First-principles data

Ga3AsTe3 (Cm), (001) surface by r²SCAN (remark: on the second side of (001), next to Ga and Te) => ΔE‡_diss from H2(g) (r²SCAN) 0.554 eV, adsorption energy ΔE_ads of H2 dissociated into neighboring fragments, calculated with r2SCAN -0.24 eV, ETS for H2 dissociation in r2SCAN 0.55 eV
AlGdO3 perovskite, (010) facet by the study of a molecule's splitting in DFT (r²SCAN, on a path from the gas that only a learned potential relaxed) (remark: on (010)) => ΔE‡_diss from H2(g) (r²SCAN) 0 eV
rhombohedral C3Hf2Ta2 (R-3m), (10-17) facet by r²SCAN (remark: on (10−17), with the saddle 0.21 eV below the gas) => ΔE‡_diss from H2(g) (r²SCAN) 0 eV
Ni4GeSi3 (P21/m), (012) surface by r²SCAN (remark: on (012), next to Ni) => ΔE‡_diss from H2(g) (r²SCAN) 0.38 eV, ETS for H2 dissociation in r2SCAN 0.38 eV
monoclinic CdTe2Tl2 (P21/c), (100) facet by r²SCAN (remark: on (100), nearest to Te and Tl) => ΔE‡_diss from H2(g) (r²SCAN) 1.444 eV, adsorption energy ΔE_ads of H2 dissociated into neighboring fragments, calculated with r2SCAN 1.35 eV, ETS for H2 dissociation in r2SCAN 1.44 eV
Sc4ZrO (C2/c), (110) surface by the study of a molecule's splitting in DFT (r²SCAN, on a path from the gas that only a learned potential relaxed) (remark: on (110)) => ΔE‡_diss from H2(g) (r²SCAN) 0 eV
Nb5B6 (Cmmm), (010) surface by r²SCAN (remark: on the first side of (010), nearest to Nb) => ΔE‡_diss from H2(g) (r²SCAN) 0.004 eV
CuGe2As3 (Cc), (101) surface by r²SCAN (remark: on the second side of (101), nearest to As and Ge) => ΔE‡_diss from H2(g) (r²SCAN) 0.266 eV, DFT-r2SCAN reaction barrier for H2 dissociation from the adsorbed molecular precursor 0.39 eV, ETS for H2 dissociation in r2SCAN 0.27 eV
monoclinic CN2Sc6 (C2/m), (100) facet by the study of a molecule's splitting in DFT (r²SCAN, on a path from the gas that only a learned potential relaxed) (remark: on (100)) => ΔE‡_diss from H2(g) (r²SCAN) 0 eV
monoclinic Cu2GeHgS2Se2 (C2), (100) facet by r²SCAN (remark: on (100), next to Cu and S) => ΔE‡_diss from H2(g) (r²SCAN) 1.492 eV, adsorption energy ΔE_ads of H2 dissociated into neighboring fragments, calculated with r2SCAN 1.45 eV, ETS for H2 dissociation in r2SCAN 1.49 eV
trigonal Ga8LiMg3 (P3m1), (10-11) facet by r²SCAN (remark: on the second side of (10−11), nearest to Ga and Li) => ΔE‡_diss from H2(g) (r²SCAN) 0.705 eV, ETS for H2 dissociation in r2SCAN 0.71 eV
cubic BBr3Y3 (I4132), (100) facet by r²SCAN (remark: on (100), with the saddle 0.07 eV below the gas) => ΔE‡_diss from H2(g) (r²SCAN) 0 eV
orthorhombic BiCu3S4 (Pmn21), (010) facet by r²SCAN (remark: on (010), next to Cu and S) => ΔE‡_diss from H2(g) (r²SCAN) 0.817 eV, ETS for H2 dissociation in r2SCAN 0.82 eV
Tl7Bi (I4/mmm), (114) surface by r²SCAN (remark: on (114), next to Bi and Tl) => ΔE‡_diss from H2(g) (r²SCAN) 1.797 eV, ETS for H2 dissociation in r2SCAN 1.80 eV
Ca2Au4Zn3 (Cmce), (010) surface by r²SCAN (remark: on the Ca side of (010), next to Au and Ca) => ΔE‡_diss from H2(g) (r²SCAN) 0.286 eV, adsorption energy ΔE_ads of H2 dissociated into neighboring fragments, calculated with r2SCAN -0.39 eV, ETS for H2 dissociation in r2SCAN 0.29 eV
rhombohedral AlAs2In (R3m), (11-20) facet by r²SCAN (remark: on (11−20), next to As and In) => ΔE‡_diss from H2(g) (r²SCAN) 0.896 eV, adsorption energy ΔE_ads of H2 dissociated into neighboring fragments, calculated with r2SCAN 0.06 eV, ETS for H2 dissociation in r2SCAN 0.90 eV